DFT results

| formula | symmetry | case | theory | remark | result | expt. |
|---|---|---|---|---|---|---|
| GeSb2Se6 | P-1 | NM calculation | r2SCAN+rVV10 | - | formation energy per atom -0.2 eV/atom | - |
| BaIrO5 | P-1 | - | r2SCAN+rVV10 | - | calculated density 7.20 g/cm3; energy relative to competing phases 125 meV per atom; cohesion energy 4.78 eV/atom | - |
| Ga2SiTe5 | Cmc21 | - | r2SCAN+rVV10 | - | formation energy per atom -0.2 eV/atom | - |
| MgAuInSe2 | P21/m | - | r2SCAN+rVV10 | - | calculated density 7.09 g/cm3; energy relative to competing phases 42 meV per atom; cohesion energy 3.55 eV/atom; total DOS at the Fermi energy 0.07 per eV per atom | - |
| Ge2TeS6 | Cc | - | r2SCAN+rVV10 | - | formation energy per atom -0.2 eV/atom | - |
| Na2AgNiF6 | P21/c | - | r²SCAN | - | calculated density 4.31 g/cm3; cohesion energy 3.76 eV/atom; total DOS at the Fermi energy 0.453 per eV per atom | - |
| YbNi3 | R-3m | - | r²SCAN | the magnetic order is undecided | max. atomic moment 0.46 μB; magnetization 0.28 T; magnitude of the spin polarisation of the Fermi-level density of states 73 %; energy of the lowest non-ferromagnetic order relative to the ferromagnetic state -2 meV per magnetic atom | saturation moment per atom = 0.5 μB |
| CaCrO3 | Pnma | double counting: following, kelvin: 600 | r2SCAN+DMFT at 600 K, paramagnetic | - | gap in the paramagnetic DMFT spectral function 0.0 eV; maximum persistent local magnetic moment along one axis in the paramagnetic state (DMFT) 1.79 μB; largest DMFT instantaneous on-site magnetic moment (z component) 2.27 μB | - |
| MgTi3O6 | Ia-3 | element: Ti | PBEsol+U+V | - | mean Hubbard parameter U from linear-response calculations 5.61 eV; metal–ligand Hubbard ⟨V⟩ (LR) 1.11 eV; d character of the VBM (PBEsol+U+V) 73 % | - |
| Rh4TcO8 | R-3m | - | r²SCAN | the magnetic order is undecided | magnetization M 0.3 μB/atom | - |
| vanadyl arsenate (VO(AsO4)) | P4/n | - | r2SCAN+rVV10 | - | bulk modulus B 54 GPa | - |
| MnInO2(BO3) | P21/c | - | r2SCAN+U | - | average volume per atom 10 Å³ per atom | - |